LAK with a full core hole on r2SCAN geometries gives an O atom (neighbours Ga at 1.86 Å (which has 4 O), Ga at 1.87 Å (4 O), Zn at 1.97 Å (4 O); 2.23 Å from the defect) at an O vacancy (charge +2; the missing O was bonded to 2 Ga and 1 Zn; nearest metals Ga at 2.0 Å, Zn at 2.4 Å, Ga at 2.9 Å, Ga at 3.0 Å and Ga at 3.1 Å) in amorphous Ga-Zn-O with Ga:Zn = 5:1 (1 eV line broadening, absolute energy scale set by the measured peak of ZnO) (remark: such values missed their lab check; a learned potential made the glass; includes a lasting rearrangement of the glass) an oxygen K-edge photoabsorption onset (defined by σ reaching 0.25 Mb) of 532.79 eV, an O K-edge absorption centroid position in the 528–548 eV window of 538.52 eV, a 1st peak energy in O K-XANES (of 2 peaks) of 534.2 eV and a position of the 2nd of 2 oxygen K-edge absorption peaks of 536.5 eV.
r2SCAN with half a core hole predicts that an O atom (neighbours Ga at 1.86 Å (which has 4 O), Ga at 1.92 Å (5 O), Ga at 1.98 Å (6 O)) in amorphous Ga2O3 (undefected host, quenched structure no. 8, broadening width 1 eV, energies corrected to reproduce the experimental peak in ZnO) (remark: such values missed their lab check; a learned potential made the glass) has an oxygen K-edge photoabsorption onset (defined by σ reaching 0.25 Mb) of 532.45 eV, an O K-edge absorption centroid position in the 528–548 eV window of 539.51 eV, a 1st peak energy in O K-XANES (of 2 peaks) of 534.5 eV and a position of the 2nd of 2 oxygen K-edge absorption peaks of 541.1 eV.
r2SCAN with a full core hole gives an O atom (neighbours Ga at 1.81 Å (which has 4 O), Zn at 1.93 Å (4 O), Zn at 1.96 Å (4 O)) in amorphous Ga-Zn oxide (Ga:Zn = 1:5) (defect-free, quenched sample 4, 1 eV broadening, energy scale calibrated to ZnO's measured peak) (remark: such values missed their lab check; a learned potential made the glass) an oxygen K-edge photoabsorption onset (defined by σ reaching 0.25 Mb) of 532.20 eV, an O K-edge absorption centroid position in the 528–548 eV window of 538.73 eV, a 1st peak energy in O K-XANES (of 3 peaks) of 534.3 eV, a position of the 2nd of 3 oxygen K-edge absorption peaks of 537.4 eV and an oxygen K-edge NEXAFS peak position (3rd peak out of 3) of 544.8 eV.
LAK with a full core hole on r2SCAN geometries predicts that an O atom (neighbours Zn at 1.96 Å (which has 4 O), Zn at 2.01 Å (5 O), In at 2.09 Å (5 O), In at 2.52 Å (6 O)) in amorphous In-Zn-O with In:Zn = 2:1 (undefected host, quenched structure no. 2, broadening width 1 eV, energies corrected to reproduce the experimental peak in ZnO) (remark: such values missed their lab check; a learned potential made the glass) has an oxygen K-edge photoabsorption onset (defined by σ reaching 0.25 Mb) of 531.57 eV, an O K-edge absorption centroid position in the 528–548 eV window of 538.16 eV and an energy of the sole O K-edge XANES peak of 534.9 eV.